Calculated properties

compound & symmetry & system & method & remark & result \\
\hline
the reaction HCOOH* → HCO* + OH* on Ir(111) precovered with 1.2 (EtCp) per nm² & - & 1.61 nm² cell & RPBE//rev-vdW-DF2 & the clean surface's cell may differ in width & ΔETS relative to the clean surface (gas-phase reference for both) 0.08 eV \\
monoclinic HfO2 & P21/c & Ag on Hf's site, charge 0, spin 1/2, about C1 symmetry, nucleus: Hf with 7 O at 2.04 to 2.26 Å, 2.1 Å from the atom with the most spin & HSE06 & the isotropic part lacks core polarization & ¹⁷⁷Hf isotropic hyperfine parameter a_iso -19.6 MHz; ¹⁷⁷Hf anisotropic hyperfine parameter b (A∥ = a + 2b) -0.83 MHz \\
clean Ru(0001) & - & band of the Si-H stretch of SiH bonded to three Ru (one mode per cell) at the reacting site after the step SiH3(NiPr2) → SiH3* + NiPr2*, 1.0 nm² cell & PBEsol & such values missed their lab check in r2SCAN+rVV10; the product may have lower forms & band position (harmonic approximation) 2102 1/cm \\
GaN & F-43m & in tension along [100], other stresses relaxed & r2SCAN & - & minimum phonon frequency over q-points commensurate with a small supercell at a tensile strain of 25% (excluding acoustic modes at Γ, imaginary given as negative) 3.16 THz; minimum phonon frequency over q-points commensurate with a small supercell at a tensile strain of 32.5% (excluding acoustic modes at Γ, imaginary given as negative) 2.16 THz \\
diamond-cubic Ge & Fd-3m & Cd on Ge's site, at the measured lattice, charge 0, spin 1, about C3v symmetry, nucleus: Ge with 4 Ge at 2.45 Å, 6.12 Å from the atom with the most spin, mean of 6 alike & PBEsol on HSE06 geometries & probably depends on the cell's size; sensitive to the k-mesh & local spin population from Voronoi analysis 0.017 electrons \\
reaction AlH(CH3)2* → AlH(CH3)* + CH3* on Al/Ni-terminated NiAl(110) precovered with 2.4 acac per nm² & - & 1.64 nm² cell, acac: acetylacetonate & rev-vdW-DF2 & this method missed its lab check on clean surfaces' barriers & reverse activation energy relative to the separately adsorbed products 0.74 eV; transition-state energy relative to the gas-phase reactant -1.22 eV \\
OH⁻/N(CH3)4⁺ attack on the Si–O bond of Si(NH2)3–OSiH3 (SiON cluster model) in water & - & 3 further explicit waters, etchant at 1 mol/L, its parts already together, associative path & r2SCAN-D4/SMD//B3LYP-D4 & this method missed its lab check; the change with temperature is unreliable & log10(k_Eyring/s⁻¹) per bond at 80 °C with 1 mol/L pre-associated etchant 3.0 \\
low-density amorphous SiO2 with a single Ni interstitial & - & charge -1, mean over cells' lowest sites & r2SCAN & this method missed its lab check; the glass is a bond-switching model & dNN of Ni 1.83 angstrom \\